Computed values

We ran r2SCAN+rVV10 on GaSnTaO6 (space group P-1) and found that its formation enthalpy is -2.46 eV atom⁻¹.
We ran r2SCAN on Ta2TcO7 (space group I-4m2) and found that its formation enthalpy is -2.60 eV atom⁻¹.
We ran r2SCAN on LaCuZrN2 (space group P3m1) and found that its formation enthalpy is -0.99 eV atom⁻¹.
We ran r2SCAN on rock-salt RbF (space group Fm-3m) and found that its formation enthalpy is -2.87 eV atom⁻¹. When it is measured, the formation enthalpy is -133.23 kcal/mol (298 K).
When FeAlBO4 (space group Pnma) is calculated with r2SCAN+U, the formation enthalpy is -2.62 eV atom⁻¹.
When AuCrSnTe5 (space group Pm) is calculated with r2SCAN+rVV10, the formation enthalpy is -0.24 eV atom⁻¹.
When Sn2VO6 (space group P21/c) is calculated with r2SCAN+U+rVV10, the formation enthalpy is -2.13 eV atom⁻¹.
When NaV3O5 (space group Cmcm) is calculated with r2SCAN, the formation enthalpy is -2.52 eV atom⁻¹.
We ran r2SCAN+rVV10 on Rh2OS2 (space group C2/c) and found that its formation enthalpy is -0.69 eV atom⁻¹.
When BiSc2AlTe5 (space group P3m1) is calculated with r2SCAN+rVV10, the formation enthalpy is -0.85 eV atom⁻¹.
We ran r2SCAN on Fe2Pd3CuAl6 (space group Immm) and found that its formation enthalpy is -0.56 eV atom⁻¹.
When SrCu2Sn2Bi4 (space group P1) is calculated with r2SCAN, the formation enthalpy is -0.20 eV atom⁻¹.
When Mn2GeTaSe6 (space group P-1) is calculated with r2SCAN+rVV10, the formation enthalpy is -0.71 eV atom⁻¹.
When Ta2Bi2O (space group P21) is calculated with r2SCAN+rVV10, the formation enthalpy is -0.80 eV atom⁻¹.
When MnTcO4 (space group I41md) is calculated with r2SCAN, the formation enthalpy is -1.82 eV atom⁻¹.
We ran r2SCAN on ZnGeF4 (space group I-4) and found that its formation enthalpy is -2.38 eV atom⁻¹.